monoclinic HfTa3N6(30-1) surface (P21/m) by r²SCAN → work function 4.8 eV
Cu4ScSe4 (P-3m1), (0001) surface by r²SCAN → work function 5.4 eV